Computed values

ZnSe (zinc monoselenide), film with its surfaces parallel to the (10-10) planes, thickness ≈ 10 Å, Te substituted for the outermost Se by DFT-HSE06 -> calculated energy gap 2.09 eV
tetragonal PdNi2 (No. 139), (101) face, 7.7 Å thick film by DFT (LDA) -> DOS near EF (about ±0.2 eV) 1.912 states/eV per atom, DOS spin polarization near EF -79.67 %, largest atomic spin magnetic moment 0.833 Bohr magnetons
ferroelectric lithium metatantalate by PBE0@PBE -> calculated Eg (direct) 6.408 eV; vs measured: smallest direct gap = 4.9 eV (298 K)
InGaAs2 (P3m1), neutral In-on-Ga antisite, 36-atom cell by DFT (LDA) -> calculated HOMO-LUMO energy gap ΔEHL 0.000 eV
monoclinic Cu3In2AlO6 (No. 12), (100) face, 14.1 Å thick film by PBE+U+D3(BJ) -> calculated energy gap 0.15 eV
scrutinyite-type tin(IV) oxide by DFT-r2SCAN (remark: doubtful: it includes the strain energy of another functional's geometry) -> enthalpy of formation -1.92 eV atom⁻¹; vs measured: SnO2 (tetragonal, P42/mnm): formation enthalpy = -580.7 kJ/mol (298 K)
ZrSnGeSi3N8 (R3m) by HSE06@PBE -> calculated largest energy gap near the Fermi level 2.193 eV, calculated HOMO-LUMO energy gap ΔEHL 2.193 eV
monoclinic RuCoSi4 (No. 12), (110) face, 7.1 Å thick film by DFT-PBE -> DOS near EF (about ±0.2 eV) 0.464 states/eV per atom